First-principles data

- Ba<sub>2</sub>TaN<sub>3</sub> in C2/c: r2SCAN meta-GGA high-frequency edge of the phonon DOS 950 1/cm, frequency of the uppermost LO branch as q → 0 950 1/cm, average phonon frequency 278 1/cm, Debye temperature from the mean lattice vibrational frequency 534 K, maximum phonon gap 192 1/cm, E<sub>ZPE</sub> 51.8 meV/atom
- BaGdF5 in C2/c: r2SCAN meta-GGA high-frequency edge of the phonon DOS 475 1/cm, frequency of the uppermost LO branch as q → 0 473 1/cm, average phonon frequency 220 1/cm, Debye temperature from the mean lattice vibrational frequency 422 K, maximum phonon gap 0 1/cm, E<sub>ZPE</sub> 41.0 meV/atom